First-principles data

molybdenum thallium boride MoTl2B2 (Imm2, orthorhombic)
functional: DFT-PBE
D(E) averaged from about 0.2 eV below to about 0.2 eV above EF: 0.391 states/eV per atom

hexagonal close-packed osmium, at 2.5 GPa
functional: DFT-r2SCAN
D(E) averaged from about 0.2 eV below to about 0.2 eV above EF: 0.565 states/eV per atom
mean carrier speed at the Fermi energy: 8.275 10⁵ m/s
m.p.: 3235 K
measured: Os (hexagonal, P63/mmc) at ambient pressure: melting point = 3318 K

monoclinic barium bismuth oxide (C2/m, monoclinic), +2.25% [010]/[001] shear strain
functional: RPBE
remark: doubtful
D(E) averaged from about 0.2 eV below to about 0.2 eV above EF: 0.088 states/eV per atom

HfZr2TiSi4 (Pm), +3% biaxial strain in the (001) plane, other dimensions held
functional: vdW-DF2
D(E) averaged from about 0.2 eV below to about 0.2 eV above EF: 0.315 states/eV per atom
strain energy: 27.71 meV/atom
average in-plane stress (tensile positive): 7.608 GPa